monoclinic HfO2 (space group P21/c), Ru on Hf's site, net spin 0 μB at charge -2 and 1 μB at charge -3 | DD-r²SCAN (remark: a lower electronic state was found; one charge is never the lowest (negative U); the carrier changes its orbital on the way; one vibration describes it poorly; from an extrapolated curve; such barriers missed their lab check, and real ones can be far lower) | classical thermal barrier for electron capture from the 1D configuration-coordinate model, starting charge state -2 0.64 eV | Marcus barrier for conduction-band electron capture by the -2 charge state 0.26 eV
monoclinic indium gallium zinc oxide (space group P2/m, monoclinic), vanadium atom occupying a Ga lattice site, ordered cation arrangement, net magnetization 1 μB (q = +1), 2 μB (q = 0) | DFT (r2SCAN) (remark: the carrier changes its orbital on the way; one charge would lose its carrier to a band; from an extrapolated curve; such barriers missed their lab check, and real ones can be far lower) | classical thermal barrier for electron capture from the 1D configuration-coordinate model, starting charge state +1 0.32 eV | Marcus barrier for conduction-band electron capture by the +1 charge state 0.31 eV | Marcus barrier for valence-band hole capture by the 0 charge state 0.25 eV
elemental silicon-I, substitutional Se dopant, net magnetization 1 μB (q = +1), 0 μB (q = 0) | DFT (r2SCAN) (remark: from an extrapolated curve; such barriers missed their lab check, and real ones can be far lower) | classical thermal barrier for electron capture from the 1D configuration-coordinate model, starting charge state +1 0.79 eV
wurtzite gallium mononitride (space group P6_3mc, hexagonal), Pd atom occupying a Ga lattice site, net magnetization 2 μB (q = -1), 1 μB (q = -2) | HISS (remark: such barriers missed their lab check, and real ones can be far lower) | classical thermal barrier for electron capture from the 1D configuration-coordinate model, starting charge state -1 0.01 eV | Marcus barrier for conduction-band electron capture by the -1 charge state 0.01 eV
alpha-quartz silicon(IV) oxide, P atom occupying an O lattice site, μ_tot(q = +2) = 1 μB, μ_tot(q = +1) = 2 μB, q = +1 in a metastable atomic configuration | DFT (r2SCAN) (remark: it has rearranged away from the named sites; a lower electronic state was found; the carrier changes its orbital on the way; one vibration describes it poorly; from an extrapolated curve; such barriers missed their lab check, and real ones can be far lower) | classical thermal barrier for electron capture from the 1D configuration-coordinate model, starting charge state +2 0.81 eV | classical hole-capture energy barrier from the crossing of the configuration-coordinate curves, initial charge +1 0.06 eV
CuAu-type GaInAs2, Ir atom occupying a Ga lattice site, net magnetization 0 μB (q = +2), 1 μB (q = +1) | hybrid DFT (HSE06) (remark: from an extrapolated curve; such barriers missed their lab check, and real ones can be far lower) | classical thermal barrier for electron capture from the 1D configuration-coordinate model, starting charge state +2 0.29 eV
β-Si3N4 (space group P63/m), B on Si's site next to interstitial H, net spin 0 μB at charge 0 and 1 μB at charge -1, in a metastable form at charge 0 | HISS (remark: a lower electronic state was found; one charge is never the lowest (negative U); the carrier changes its orbital on the way; one vibration describes it poorly; such barriers missed their lab check, and real ones can be far lower) | classical hole-capture energy barrier from the crossing of the configuration-coordinate curves, initial charge -1 0.00 eV
α-aluminum(III) oxide, P atom occupying an O lattice site, μ_tot(q = +2) = 1 μB, μ_tot(q = +1) = 0 μB, q = +1 in a metastable atomic configuration | DD-r²SCAN (remark: one charge is never the lowest (negative U); from an extrapolated curve; such barriers missed their lab check, and real ones can be far lower) | classical hole-capture energy barrier from the crossing of the configuration-coordinate curves, initial charge +1 1.36 eV
3C-carborundum (space group F-43m, cubic), Si vacancy, μ_tot(q = 0) = 2 μB, μ_tot(q = -1) = 3 μB, q = 0 in a metastable atomic configuration | DFT (r2SCAN) (remark: may be a broken-symmetry spin state; such barriers missed their lab check, and real ones can be far lower) | classical thermal barrier for electron capture from the 1D configuration-coordinate model, starting charge state 0 0.41 eV | Marcus barrier for conduction-band electron capture by the 0 charge state 0.42 eV | classical hole-capture energy barrier from the crossing of the configuration-coordinate curves, initial charge -1 0.67 eV | Marcus barrier for valence-band hole capture by the -1 charge state 0.61 eV
m-zirconium(IV) oxide, Co atom occupying a Zr lattice site, net magnetization 5 μB (q = 0), 4 μB (q = -1) | DD-r²SCAN (remark: from an extrapolated curve; such barriers missed their lab check, and real ones can be far lower) | classical thermal barrier for electron capture from the 1D configuration-coordinate model, starting charge state 0 2.40 eV | Marcus barrier for conduction-band electron capture by the 0 charge state 2.19 eV
beta-gallium sesquioxide (space group C2/m, monoclinic), N atom occupying an O lattice site, 3-fold Ga-coordinated O site, mean distance 1.91 Å, total magnetic moment 1 μB for q = +2 and 0 μB for q = +1, metastable configuration for q = +1 | DFT (r2SCAN) (remark: such barriers missed their lab check, and real ones can be far lower) | classical thermal barrier for electron capture from the 1D configuration-coordinate model, starting charge state +2 0.02 eV
zinc-blende SiGe (space group F-43m, cubic), Mn atom occupying a Si lattice site, ordered-alloy cell, N↑ − N↓ equivalent to 3 μB with defect charge 0 and 4 μB with defect charge -1 | DFT (r2SCAN) (remark: may be a broken-symmetry spin state; from an extrapolated curve; such barriers missed their lab check, and real ones can be far lower) | classical thermal barrier for electron capture from the 1D configuration-coordinate model, starting charge state 0 0.63 eV | classical hole-capture energy barrier from the crossing of the configuration-coordinate curves, initial charge -1 1.00 eV